Calculated properties

[SG4] TaW2Mo in P4mm, (110) surface, 6.7 Å film: electronic density of states near the Fermi level (within about 0.2 eV) = 1.010 states/eV per atom
[DFT (r2SCAN)] TiMo₂Ga₂(100) surface in #127, 13.3 Å slab: electronic density of states near the Fermi level (within about 0.2 eV) = 0.678 states/eV per atom
[hybrid DFT (HSE06)] CaNiIn2 in Cmcm, (001) surface, 15.0 Å film: electronic density of states near the Fermi level (within about 0.2 eV) = 0.505 states/eV per atom
[hybrid DFT (HSE06)] ScInAl, (11-20) film, roughly 14 Å in thickness, outermost Al sites occupied by Cd: electronic density of states near the Fermi level (within about 0.2 eV) = 0.412 states/eV per atom
[hybrid DFT (HSE06)] Y₄Ru₂Ag, (0001) film, ~8 Å thick, indexed on the ordered crystal's axes, outermost Y replaced by Gd: electronic density of states near the Fermi level (within about 0.2 eV) = 0.439 states/eV per atom, spin polarization P close to the Fermi level = 31.68 %, maximum site-projected spin moment = 7.176 μ_B
[hybrid DFT (HSE06)] UPTe(100) surface in #139, 6.0 Å slab: electronic density of states near the Fermi level (within about 0.2 eV) = 0.304 states/eV per atom, spin polarization P close to the Fermi level = 15.91 %, maximum site-projected spin moment = 2.082 μ_B
[MS-PBEl] NbWMo₂(110) surface in #216, 4.5 Å slab: electronic density of states near the Fermi level (within about 0.2 eV) = 1.015 states/eV per atom
[HISS] Nb₅IrRh₄(101) surface in #123, 5.6 Å slab: electronic density of states near the Fermi level (within about 0.2 eV) = 0.550 states/eV per atom